At the r²SCAN level, Zn2LaP2 [P-3m1] shows an interband ε2 (0.5 eV) of 3.3, an interband ε2 (0.75 eV) of 3.1, an interband ε2 (1 eV) of 3.1, an interband ε2 (1.25 eV) of 13, an interband ε2 (1.5 eV) of 9.6 and an interband ε2 (2 eV) of 6.0. At the r²SCAN level, SnCuZr4C2 [P-6m2] shows an interband ε2 (3 eV) of 15 and an interband ε2 (5 eV) of 9.4. According to r²SCAN, AuCo8 [I4/mmm] has an interband ε2 (0.5 eV) of 91, an interband ε2 (0.75 eV) of 52, an interband ε2 (1 eV) of 39, an interband ε2 (1.25 eV) of 36, an interband ε2 (1.5 eV) of 25 and an interband ε2 (2 eV) of 21. At the r²SCAN level, Ga2Mo5Ti [P-4m2] shows an interband ε2 (0.5 eV) of 107, an interband ε2 (0.75 eV) of 66, an interband ε2 (1 eV) of 52, an interband ε2 (1.25 eV) of 41, an interband ε2 (1.5 eV) of 37 and an interband ε2 (2 eV) of 29. According to r²SCAN, Sn2CuPd [P2_1/m] has an interband ε2 (0.5 eV) of 75, an interband ε2 (0.75 eV) of 85, an interband ε2 (1 eV) of 66, an interband ε2 (1.25 eV) of 42, an interband ε2 (1.5 eV) of 27 and an interband ε2 (2 eV) of 19. At the r²SCAN level, Zn6Mg2Ba [Immm] shows an interband ε2 (3 eV) of 9.4 and an interband ε2 (5 eV) of 3.4. At the r²SCAN level, Ca2MgZn4Ge3 [P-4m2] shows an interband ε2 (0.5 eV) of 14, an interband ε2 (0.75 eV) of 11, an interband ε2 (1 eV) of 19, an interband ε2 (1.25 eV) of 20, an interband ε2 (1.5 eV) of 21 and an interband ε2 (2 eV) of 23. According to r2SCAN+rVV10, MgSb [Pnma] has an interband ε2 (0.5 eV) of 3.0, an interband ε2 (0.75 eV) of 2.1, an interband ε2 (1 eV) of 1.8, an interband ε2 (1.25 eV) of 1.2, an interband ε2 (1.5 eV) of 0.87 and an interband ε2 (2 eV) of 1.7. At the r²SCAN level, Cr4MoNb [F-43m] shows an interband ε2 (0.5 eV) of 77, an interband ε2 (0.75 eV) of 45, an interband ε2 (1 eV) of 39, an interband ε2 (1.25 eV) of 40, an interband ε2 (1.5 eV) of 40 and an interband ε2 (2 eV) of 44. At the r²SCAN level, SnGa3Ni4Ba2 [P-4m2] shows an interband ε2 (0.5 eV) of 66, an interband ε2 (0.75 eV) of 52, an interband ε2 (1 eV) of 36, an interband ε2 (1.25 eV) of 27, an interband ε2 (1.5 eV) of 20 and an interband ε2 (2 eV) of 13. At the r²SCAN level, AlPt3Mg2 [P-3m1] shows an interband ε2 (3 eV) of 8.1 and an interband ε2 (5 eV) of 4.8. According to r²SCAN, Zr6Si2P [P-62m] has an interband ε2 (0.5 eV) of 53, an interband ε2 (0.75 eV) of 39, an interband ε2 (1 eV) of 33, an interband ε2 (1.25 eV) of 35, an interband ε2 (1.5 eV) of 36 and an interband ε2 (2 eV) of 24. At the r²SCAN level, Ni4CaGeP2 [P4/mmm] shows an interband ε2 (0.5 eV) of 38, an interband ε2 (0.75 eV) of 30, an interband ε2 (1 eV) of 40, an interband ε2 (1.25 eV) of 25, an interband ε2 (1.5 eV) of 15 and an interband ε2 (2 eV) of 13. According to r²SCAN, WBi2YO8 [Cmmm] has an interband ε2 (3 eV) of 2.6 and an interband ε2 (5 eV) of 9.2. At the r²SCAN level, CuPd3Y2Ge4 [P-4m2] shows an interband ε2 (3 eV) of 9.3 and an interband ε2 (5 eV) of 7.5. At the r²SCAN level, Al2Cu4MgSc [P4/mmm] shows an interband ε2 (0.5 eV) of 66, an interband ε2 (0.75 eV) of 52, an interband ε2 (1 eV) of 29, an interband ε2 (1.25 eV) of 29, an interband ε2 (1.5 eV) of 31 and an interband ε2 (2 eV) of 22. According to r²SCAN, Zn3AuAg3 [Cmmm] has an interband ε2 (0.5 eV) of 129, an interband ε2 (0.75 eV) of 83, an interband ε2 (1 eV) of 47, an interband ε2 (1.25 eV) of 29, an interband ε2 (1.5 eV) of 21 and an interband ε2 (2 eV) of 11. At the r²SCAN level, Al3CuNb12 [Pmmm] shows an interband ε2 (0.5 eV) of 154, an interband ε2 (0.75 eV) of 71, an interband ε2 (1 eV) of 39, an interband ε2 (1.25 eV) of 33, an interband ε2 (1.5 eV) of 35 and an interband ε2 (2 eV) of 27. At the r2SCAN+rVV10 level, Sn5PSe4 [I4/mmm] shows an interband ε2 (3 eV) of 18 and an interband ε2 (5 eV) of 4.4. According to r²SCAN, Hf2PdCu3Al2 [P-4m2] has an interband ε2 (3 eV) of 9.8 and an interband ε2 (5 eV) of 11. According to r²SCAN, InZr4Si [P4/mcc] has an interband ε2 (3 eV) of 12 and an interband ε2 (5 eV) of 9.5. At the r²SCAN level, Ag2MgBa3 [P4/mmm] shows an interband ε2 (0.5 eV) of 38, an interband ε2 (0.75 eV) of 13, an interband ε2 (1 eV) of 10, an interband ε2 (1.25 eV) of 8.3, an interband ε2 (1.5 eV) of 6.6 and an interband ε2 (2 eV) of 8.2. At the r2SCAN+rVV10 level, Bi2PdRhSr [P2_1/m] shows an interband ε2 (0.5 eV) of 50, an interband ε2 (0.75 eV) of 30, an interband ε2 (1 eV) of 31, an interband ε2 (1.25 eV) of 25, an interband ε2 (1.5 eV) of 17 and an interband ε2 (2 eV) of 11. At the r²SCAN level, In2Sc6CO [Fm-3m] shows an interband ε2 (3 eV) of 14 and an interband ε2 (5 eV) of 5.7.